First-principles data

At the optB88-vdW level, Pb3Zn2S5 (space group #160) shows a calculated band gap of 1.08 eV. According to r2SCAN+D3(BJ)-ATM, Cs2NaAlBr6 (space group Fm-3m) has a volume of 31.7 Å³ per atom. At the OFR2 level, CaMgAl (space group #74) shows a formation energy of -0.21 eV per atom. At the rSCAN level, Zr2As2S (space group #139) shows a formation energy of -1.02 eV per atom.